Calculations on one impact of a neutral 50 eV Ar atom on adsorbate-free α-Al₂O₃(0001) (incident along the normal, aimed at a point 0.1 Å from the highest Al atom, on a line that passes 0.10 Å from Al at the top and 1.61 Å from O 0.1 Å below the top, slab at 0 K, depths below the host's highest atom, negative above it) with r2SCAN molecular dynamics (remark: one trajectory, not a mean) yield an instantaneous slab kinetic energy (t = 0.8 fs) of 0.00 eV, an instantaneous slab kinetic energy (t = 5 fs) of 0.00 eV, an instantaneous slab kinetic energy (t = 9.2 fs) of 0.00 eV, an instantaneous slab kinetic energy (t = 13.4 fs) of 0.01 eV, an instantaneous slab kinetic energy (t = 18.5 fs) of 6.28 eV and an instantaneous slab kinetic energy (t = 19.4 fs) of 12.59 eV.
Calculations on one impact of a neutral 50 eV Ar atom on α-cristobalite SiO2(101) with 4.9 single silanols per nm², after adding 2.5 HF per nm² (incident along the normal, on a line that passes 1.30 Å from O 1.1 Å below the top and 0.26 Å from Si 2.1 Å below the top, slab at 0 K, depths below the host's highest atom, negative above it) with r2SCAN molecular dynamics (remark: one trajectory, not a mean) yield an instantaneous slab kinetic energy (t = 302.3 fs) of 7.84 eV and an instantaneous slab kinetic energy (t = 464.2 fs) of 5.20 eV.
Calculations on one impact of a neutral 25 eV Xe atom on initially bare Si(100), with buckled dimers (p(2×2)), after adding 13.5 F per nm² (incident along the normal, aimed at a point 0.1 Å from the highest Si atom, on a line that passes 1.30 Å from F 0.8 Å above the top and 1.50 Å from F 0.6 Å above the top, slab at 0 K, depths below the host's highest atom, negative above it) with r2SCAN molecular dynamics (remark: one trajectory, not a mean) yield an instantaneous slab kinetic energy (t = 88.8 fs) of 10.77 eV, an instantaneous slab kinetic energy (t = 130.3 fs) of 8.99 eV, an instantaneous slab kinetic energy (t = 213.8 fs) of 5.44 eV, an instantaneous slab kinetic energy (t = 340.7 fs) of 5.52 eV, an instantaneous slab kinetic energy (t = 466.7 fs) of 4.39 eV and an instantaneous slab kinetic energy (t = 550.7 fs) of 4.57 eV.
With r2SCAN molecular dynamics, we obtain for one impact of a neutral 25 eV Ar atom on hydroxylated monoclinic HfO2(001), with 7.6 bridging OH per nm², after adding 7.6 HF per nm² (incident along the normal, aimed at a point 0.1 Å from the highest Hf atom, on a line that passes 0.70 Å from F at the top and 1.99 Å from H at the top, slab at 0 K, depths below the host's highest atom, negative above it) (remark: the total energy wasn't well conserved; one trajectory, not a mean) an instantaneous slab kinetic energy (t = 1.2 fs) of 0.00 eV, an instantaneous slab kinetic energy (t = 7.1 fs) of 0.00 eV, an instantaneous slab kinetic energy (t = 13 fs) of 0.07 eV, an instantaneous slab kinetic energy (t = 20.4 fs) of 3.78 eV, an instantaneous slab kinetic energy (t = 29.8 fs) of 11.01 eV and an instantaneous slab kinetic energy (t = 49.4 fs) of 8.10 eV.